Al on a Si site at the Si-terminated NiSi₂(111)/Ti-terminated TiN(111) coincidence interface, lowest-energy site, one solute atom per 0.88 nm², 7:12 surface unit cell match, twist angle 10.9°, TiN strain -2.8% and -2.8% by r2SCAN (remark: an idealized interface, with no sites tried inside the TiN) -> shortest Al-Ni distance from the solute 2.38 Å, shortest Al-Si distance from the solute 2.61 Å, Bader charge of the Al solute 2.18 e, Voronoi volume of the Al solute 14.2 Å³